Simulation summary

| compound | case | theory | remark | result |
|---|---|---|---|---|
| H-transfer step from adsorbed CHC(O)O to the Rh(100) surface, CHC(O)O* → CC(O)O* + H* | - | harmonic transition-state theory on optB88-vdW//rev-vdW-DF2 | the same calculation in rev-vdW-DF2 missed its lab check on barriers | log10 of the forward rate constant in s⁻¹ at 200 °C 5.8; log10 of the forward rate constant in s⁻¹ at 300 °C 7.2; log10 of the forward rate constant in s⁻¹ at 400 °C 8.1; base-10 logarithm of the per-site reverse rate constant in s⁻¹ at 300 °C and unit coverages 6.8 |
| splitting of surface-bound Si$_2$H$_6$ into 2 surface-bound SiH$_3$ fragments on molybdenum(321) with a pre-existing silicon coverage of 5.4 atoms per nm² | A = 1.11 nm² | harmonic transition-state theory on rev-vdW-DF2 | this method missed its lab check on clean surfaces' barriers; an adsorbate has partly split; it may split as it lands; the barrier may be far too high, as the top wasn't joined to the reactant; no saddle, as the path falls straight to the products; further bonds break past the saddle | log10 of the forward rate constant in s⁻¹ at 200 °C 3.4; log10 of the forward rate constant in s⁻¹ at 300 °C 5.0; log10 of the forward rate constant in s⁻¹ at 400 °C 6.1 |
| reaction chd* → cyclo[CH2CHCHCHCHCH]* + H* on Ir(111) precovered with 1.9 hfac per nm² | 1.61 nm² cell, chd: 1,3-cyclohexadiene, hfac: hexafluoroacetylacetonate | harmonic transition-state theory on optB88-vdW//rev-vdW-DF2 | the same calculation in rev-vdW-DF2 missed its lab check on clean surfaces' barriers; may be too fast, as any rise to the separated fragments isn't counted | log10 of the forward rate constant in s⁻¹ at 200 °C 8.0; log10 of the forward rate constant in s⁻¹ at 300 °C 8.9; log10 of the forward rate constant in s⁻¹ at 400 °C 9.5 |
| CH$_3$CH$_2$OH* → CH$_2$CH$_2$OH* + H* step on an Ru(0001) slab with 3.1 Me-amd per nm² already adsorbed | 1.59 nm² cell, Me-amd: N,N'-dimethylacetamidinate | harmonic transition-state theory on rev-vdW-DF2 | this method missed its lab check on clean surfaces' barriers | log10 of the forward rate constant in s⁻¹ at 200 °C 1.6; log10 of the forward rate constant in s⁻¹ at 300 °C 3.3; log10 of the forward rate constant in s⁻¹ at 400 °C 4.6; base-10 logarithm of the per-site reverse rate constant in s⁻¹ at 300 °C and unit coverages 7.8; base-10 logarithm of the reaction probability per incident gas molecule at 300 °C, if not blocked by the layer -9.3 |